DFT results

Compound	System	Functional	Ge-F distance at the transition state (a bond that the reaction forms) [Å]	Ge-H distance at the transition state (a bond that the reaction forms) [Å]	F-H distance at the transition state (a bond that the reaction breaks) [Å]	Ge-Ge distance at the transition state (a bond that the reaction breaks) [Å]	Lower bound on the transition state's imaginary frequency [cm-1]
slab of Ge(111) whose top-layer atoms are each capped with one H	etch step (*Ge)3GeF + HF(g) → (*Ge)2GeF2 + *GeH (HF breaking the Ge-Ge back bond), 1.25 nm² supercell	r2SCAN+rVV10	1.98	1.78	1.17	3.02	725